Crystal  Space group  Case  Theory  Result
Ga0.733Mn0.267Sb  F-43m  disordered solid solution  r2SCAN+rVV10  mean magnitude of ms(Mn) inside atomic spheres 4.06 Bohr magnetons; mean magnitude of ms(Sb) inside atomic spheres 0.07 Bohr magnetons
Sr2V0.75Mn0.25O4  I4/mmm  disordered solid solution  r2SCAN+U  mean magnitude of ms(V) inside atomic spheres 0.58 Bohr magnetons; mean magnitude of ms(Mn) inside atomic spheres 3.06 Bohr magnetons
Co1.5Cu0.5MnSn  Fm-3m  random alloy  r²SCAN  mean magnitude of ms(Co) inside atomic spheres 1.34 Bohr magnetons; mean magnitude of ms(Mn) inside atomic spheres 3.60 Bohr magnetons
Gd2Sn1.5Ru0.5O7  Fd-3m  disordered solid solution  r²SCAN  mean magnitude of ms(Gd) inside atomic spheres 6.85 Bohr magnetons; mean magnitude of ms(Ru) inside atomic spheres 1.23 Bohr magnetons
BaSrCuO3  Immm  disordered solid solution  r²SCAN  mean magnitude of ms(Cu) inside atomic spheres 0.43 Bohr magnetons
VCrO3  R-3c  random alloy  r2SCAN+U  mean magnitude of ms(V) inside atomic spheres 1.47 Bohr magnetons; mean magnitude of ms(Cr) inside atomic spheres 2.40 Bohr magnetons
Zn0.5Fe0.5Cr2O4  Fd-3m  disordered solid solution  r2SCAN+U  mean magnitude of ms(Fe) inside atomic spheres 3.33 Bohr magnetons; mean magnitude of ms(Cr) inside atomic spheres 2.43 Bohr magnetons
(Ta0.9375Ru0.0625)2O5  C2/c  disordered solid solution  r²SCAN  mean magnitude of ms(Ru) inside atomic spheres 1.35 Bohr magnetons
Ti3.5V0.5O7  P1  disordered solid solution  r2SCAN+U  mean magnitude of ms(Ti) inside atomic spheres 0.20 Bohr magnetons; mean magnitude of ms(V) inside atomic spheres 1.87 Bohr magnetons
Ca0.75Cr0.25O  Fm-3m  random alloy  r²SCAN  mean magnitude of ms(Cr) inside atomic spheres 3.06 Bohr magnetons
V0.5Mo0.5P4  C2/c  disordered solid solution  r²SCAN  mean magnitude of ms(Mo) inside atomic spheres 0.13 Bohr magnetons; mean magnitude of ms(V) inside atomic spheres 1.39 Bohr magnetons
FePd0.75Ni0.25  P4/mmm  disordered solid solution  r²SCAN  mean magnitude of ms(Fe) inside atomic spheres 3.18 Bohr magnetons; mean magnitude of ms(Ni) inside atomic spheres 0.86 Bohr magnetons; mean magnitude of ms(Pd) inside atomic spheres 0.36 Bohr magnetons
(Co0.25Ni0.75)2MnSn  Fm-3m  disordered solid solution  r²SCAN  mean magnitude of ms(Co) inside atomic spheres 1.52 Bohr magnetons; mean magnitude of ms(Ni) inside atomic spheres 0.37 Bohr magnetons; mean magnitude of ms(Mn) inside atomic spheres 3.76 Bohr magnetons
V3SeTe3  C2/m  disordered solid solution  r²SCAN  mean magnitude of ms(V) inside atomic spheres 2.06 Bohr magnetons
Gd0.875Bi0.125VO4  I41/amd  random alloy  r²SCAN  mean magnitude of ms(Gd) inside atomic spheres 6.88 Bohr magnetons
NbNi0.5Cr0.5P  Pnma  random alloy  r²SCAN  mean magnitude of ms(Nb) inside atomic spheres 0.08 Bohr magnetons; mean magnitude of ms(Cr) inside atomic spheres 1.33 Bohr magnetons